Calculated properties

formula	case	functional	remark	Ga 1s XPS binding energy shift (initial-state approximation) referenced to the mean of all Ga sites in the defect-free film [eV]	initial-state contribution to the Ga 1s binding energy shift, referenced to the same atom with no defect present [eV]
reduced-density amorphous InGaZnO4 (ρ = 4.75 g cm⁻³)	Ga atom (bonded to 4 O; 3.72 Å from the defect) at interstitial H (charge +1; as a hydroxyl; nearest metals Ga at 2.4 Å, In at 2.7 Å, Ga at 3.3 Å, Zn at 3.5 Å and Ga at 3.7 Å)	r2SCAN	not checked against measurements; a learned potential made the glass; without the cell's charged background, about 0.2 eV higher per unit of positive charge; with the core hole its sign may differ	-0.68	0.01